Computed values

* GaN (gallium(III) nitride) (P6_3mc), wurtzite phase, strained uniaxially along the (0001) normal, zero transverse strain: RPBE true stress σ at a tensile strain of 1.2% 3.95 GPa, true stress σ at a tensile strain of 3% 9.54 GPa, true stress σ at a tensile strain of 6% 17.5 GPa, true stress σ at a tensile strain of 9% 23.2 GPa, true stress σ at a tensile strain of 12% 25.4 GPa, true stress σ at a tensile strain of 13.5% 25.0 GPa
* Ru (ruthenium metal) (P6_3/mmc), relaxed [2-1-10] tensile loading at a fixed hydrostatic pressure of −2 GPa, stress and strain measured from equilibrium at that pressure: RPBE true stress σ at a tensile strain of 1% 4.27 GPa, true stress σ at a tensile strain of 2.5% 9.94 GPa, true stress σ at a tensile strain of 5% 17.7 GPa, true stress σ at a tensile strain of 7.5% 22.9 GPa, true stress σ at a tensile strain of 10% 26.1 GPa, true stress σ at a tensile strain of 12.5% 26.7 GPa
* TaN (tantalum mononitride) (P-6m2), WC structure, uniaxial tensile stress along [0001] superimposed on a constant 8 GPa hydrostatic pressure, stress and strain measured from the pressurized state: PBEsol true stress σ at a tensile strain of 1% 8.25 GPa, true stress σ at a tensile strain of 2.5% 19.8 GPa, true stress σ at a tensile strain of 5% 37.5 GPa, true stress σ at a tensile strain of 7.5% 53.3 GPa, true stress σ at a tensile strain of 10% 67.4 GPa, true stress σ at a tensile strain of 12.5% 80.0 GPa
* Si (silicon) (Fd-3m), ordered alloy with titanium at a site fraction x = 1/16 on the silicon sublattice, cell formula Si15Ti, SG F-43m, charge 0, tensile axis [111], other σ_ij = 0: PBEsol true stress σ at a tensile strain of 15% 15.6 GPa, true stress σ at a tensile strain of 17.5% 16.6 GPa, true stress σ at a tensile strain of 18.6% 16.6 GPa, true stress σ at a tensile strain of 20% 16.5 GPa, true stress σ at a tensile strain of 22.5% 16.4 GPa, true stress σ at a tensile strain of 25% 14.5 GPa
* GaAs (gallium(III) arsenide) (F-43m), pulled along [100] under a steady isostatic pressure of 4 GPa, otherwise free to deform, stress and strain zeroed after pressurization: PBEsol true stress σ at a tensile strain of 28.7% 20.0 GPa, true stress σ at a tensile strain of 30% 19.3 GPa
* TiN (titanium mononitride) (Fm-3m), tensile axis ∥ [221], all other σ_ij = 0: r2SCAN (remark: past the first instability in r2SCAN) true stress σ at a tensile strain of 30% 60.0 GPa, true stress σ at a tensile strain of 32.5% 59.5 GPa, true stress σ at a tensile strain of 35% 59.3 GPa, true stress σ at a tensile strain of 37.5% 58.6 GPa
* Rh (metallic rhodium) (Fm-3m), relaxed [100] tensile loading at a fixed hydrostatic pressure of −2 GPa, stress and strain measured from equilibrium at that pressure: RPBE (remark: past the first instability in r2SCAN) true stress σ at a tensile strain of 27.5% 30.5 GPa, true stress σ at a tensile strain of 30% 30.6 GPa, true stress σ at a tensile strain of 32.5% 30.4 GPa, true stress σ at a tensile strain of 35% 29.9 GPa
* AuAl2 (purple gold) (Fm-3m), fluorite structure, uniaxial tension along [110], all other stress components relaxed: RPBE true stress σ at a tensile strain of 1% 1.06 GPa, true stress σ at a tensile strain of 2.5% 2.82 GPa, true stress σ at a tensile strain of 5% 5.82 GPa, true stress σ at a tensile strain of 7.5% 8.60 GPa, true stress σ at a tensile strain of 10% 10.3 GPa, true stress σ at a tensile strain of 12.5% 11.3 GPa